Compound  Space group  System  Theory  Result
Ba2SiP4  I-42d  -  HSE06  least vertical distance from the electrons' band to the next, near its edge, in HSE06, up to 5 eV 0.40 eV; limited density-of-states mass of the electrons in HSE06 1.47 mₑ
ordered Ga0.5Al0.5GeSi2Te  R-3m, No. 166  -  HSE06  least vertical distance from the electrons' band to the next, near its edge, in HSE06, up to 5 eV 0.07 eV
PtGeTe  P213, No. 198  carriers: electrons  HSE06  least vertical distance from the electrons' band to the next, near its edge, in HSE06, up to 5 eV 0.00 eV; limited density-of-states mass of the electrons in HSE06 1.37 mₑ
HfSe2S  P21/m  carriers: both  HSE06  least vertical distance from the electrons' band to the next, near its edge, in HSE06, up to 5 eV 0.10 eV; hole mass in HSE06, in the lightest direction 0.54 mₑ; hole mass in HSE06, in the heaviest direction 8.07 mₑ; assured density-of-states mass of the holes in HSE06 2.79 mₑ; complexity factor of the holes in HSE06 3.2; assured complexity factor of the holes in HSE06 3.2
CsZnInAs2  Pnma, No. 62  carriers: electrons  HSE06  least vertical distance from the electrons' band to the next, near its edge, in HSE06, up to 5 eV 0.41 eV
HfOS  I4/m, No. 87  carriers: electrons  HSE06  least vertical distance from the electrons' band to the next, near its edge, in HSE06, up to 5 eV 0.37 eV; limited density-of-states mass of the electrons in HSE06 1.73 mₑ
HgGa2Si6Se2  P-3m1, No. 164  -  HSE06  least vertical distance from the electrons' band to the next, near its edge, in HSE06, up to 5 eV 0.02 eV; limited density-of-states mass of the electrons in HSE06 1.75 mₑ
SiBAs  Imm2  -  HSE06  least vertical distance from the electrons' band to the next, near its edge, in HSE06, up to 5 eV 0.11 eV
SnICl  Pmn21, No. 31  carriers: electrons  HSE06  least vertical distance from the electrons' band to the next, near its edge, in HSE06, up to 5 eV 0.00 eV; limited density-of-states mass of the electrons in HSE06 1.23 mₑ
NaYZn2Te4  P-3m1, No. 164  -  HSE06  least vertical distance from the electrons' band to the next, near its edge, in HSE06, up to 5 eV 0.85 eV; limited density-of-states mass of the electrons in HSE06 1.08 mₑ
CuGa2AsS2  I-4m2, No. 119  -  HSE06  least vertical distance from the electrons' band to the next, near its edge, in HSE06, up to 5 eV 1.70 eV; limited density-of-states mass of the electrons in HSE06 0.16 mₑ
GeSe  P21/m, No. 11  carriers: electrons  HSE06  least vertical distance from the electrons' band to the next, near its edge, in HSE06, up to 5 eV 0.00 eV; ratio of the heaviest to the lightest electron mass within the layers in HSE06 12; electron mass in the lightest direction within the layers in HSE06 0.12 mₑ
wurtz-stannite Cu2HgSiSe4  -  -  HSE06  least vertical distance from the electrons' band to the next, near its edge, in HSE06, up to 5 eV 0.63 eV
Li2CaSnS4  I-42m, No. 121  -  HSE06  least vertical distance from the electrons' band to the next, near its edge, in HSE06, up to 5 eV 1.31 eV; limited density-of-states mass of the electrons in HSE06 0.50 mₑ
ordered Ga0.5Al0.5Ge0.5Si0.5As  P63mc, No. 186  -  HSE06  least vertical distance from the electrons' band to the next, near its edge, in HSE06, up to 5 eV 0.00 eV; limited density-of-states mass of the electrons in HSE06 2.18 mₑ
1T-PtS2  P-3m1  -  HSE06  least vertical distance from the electrons' band to the next, near its edge, in HSE06, up to 5 eV 0.22 eV; limited density-of-states mass of the electrons in HSE06 1.27 mₑ
Sb2OS2  Pnma, No. 62  carriers: electrons  HSE06  least vertical distance from the electrons' band to the next, near its edge, in HSE06, up to 5 eV 0.22 eV; limited density-of-states mass of the electrons in HSE06 0.68 mₑ
ordered Hg0.2Zn0.8Te  P21, No. 4  carriers: both  HSE06  least vertical distance from the electrons' band to the next, near its edge, in HSE06, up to 5 eV 0.24 eV; hole mass in HSE06, in the lightest direction 0.35 mₑ; hole mass in HSE06, in the heaviest direction 0.91 mₑ; assured density-of-states mass of the holes in HSE06 0.42 mₑ; complexity factor of the holes in HSE06 0.9; assured complexity factor of the holes in HSE06 0.9
ZnSi3P2  I-4m2, No. 119  -  HSE06  least vertical distance from the electrons' band to the next, near its edge, in HSE06, up to 5 eV 0.80 eV
GeSeS  Pmmn, No. 59  -  HSE06  least vertical distance from the electrons' band to the next, near its edge, in HSE06, up to 5 eV 0.82 eV; mean electron mass within the layers in HSE06 0.19 mₑ
Ca2GeTeO7  Imma, No. 74  carriers: both  HSE06  least vertical distance from the electrons' band to the next, near its edge, in HSE06, up to 5 eV 2.60 eV; hole mass in HSE06, in the lightest direction 1.09 mₑ; hole mass in HSE06, in the heaviest direction 7.95 mₑ; assured density-of-states mass of the holes in HSE06 3.33 mₑ; complexity factor of the holes in HSE06 2.4; assured complexity factor of the holes in HSE06 2.4
LiSbSe2  Fd-3m, No. 227  carriers: both  HSE06  least vertical distance from the electrons' band to the next, near its edge, in HSE06, up to 5 eV 0.26 eV; hole mass in HSE06, in the lightest direction 0.75 mₑ; hole mass in HSE06, in the heaviest direction 0.75 mₑ; assured density-of-states mass of the holes in HSE06 6.19 mₑ; complexity factor of the holes in HSE06 23.5; assured complexity factor of the holes in HSE06 23.5
AlGeSe  R-3m, No. 166  -  HSE06  least vertical distance from the electrons' band to the next, near its edge, in HSE06, up to 5 eV 0.21 eV; mean electron mass within the layers in HSE06 0.47 mₑ
As2Se3  Pnma, No. 62  carriers: electrons  HSE06  least vertical distance from the electrons' band to the next, near its edge, in HSE06, up to 5 eV 0.00 eV; limited density-of-states mass of the electrons in HSE06 1.02 mₑ
Li2SiAs2  Fdd2, No. 43  carriers: both  HSE06  least vertical distance from the electrons' band to the next, near its edge, in HSE06, up to 5 eV 0.00 eV; hole mass in HSE06, in the lightest direction 0.51 mₑ; hole mass in HSE06, in the heaviest direction 0.71 mₑ; assured density-of-states mass of the holes in HSE06 0.58 mₑ; complexity factor of the holes in HSE06 0.9; assured complexity factor of the holes in HSE06 0.9
AlGeTe  R-3m, No. 166  -  HSE06  least vertical distance from the electrons' band to the next, near its edge, in HSE06, up to 5 eV 0.46 eV
RbNaNb2Se4  P63/mmc  carriers: electrons  HSE06  least vertical distance from the electrons' band to the next, near its edge, in HSE06, up to 5 eV 0.00 eV; limited density-of-states mass of the electrons in HSE06 4.04 mₑ
AlSi4C4N  Pmn21  -  HSE06  least vertical distance from the electrons' band to the next, near its edge, in HSE06, up to 5 eV 0.00 eV
CsAgTe  C2/m, No. 12  carriers: both  HSE06  least vertical distance from the electrons' band to the next, near its edge, in HSE06, up to 5 eV 0.42 eV; hole mass in HSE06, in the lightest direction 0.19 mₑ; hole mass in HSE06, in the heaviest direction 9.29 mₑ; assured density-of-states mass of the holes in HSE06 2.02 mₑ; complexity factor of the holes in HSE06 7.8; assured complexity factor of the holes in HSE06 7.8
ordered Ga0.5Al0.5SiAs  P63mc, No. 186  -  HSE06  least vertical distance from the electrons' band to the next, near its edge, in HSE06, up to 5 eV 0.00 eV; limited density-of-states mass of the electrons in HSE06 2.15 mₑ
LuCuZn2Te4  R3m, No. 160  -  HSE06  least vertical distance from the electrons' band to the next, near its edge, in HSE06, up to 5 eV 1.33 eV; limited density-of-states mass of the electrons in HSE06 1.49 mₑ
AlSi2C2N  P3m1, No. 156  -  HSE06  least vertical distance from the electrons' band to the next, near its edge, in HSE06, up to 5 eV 1.05 eV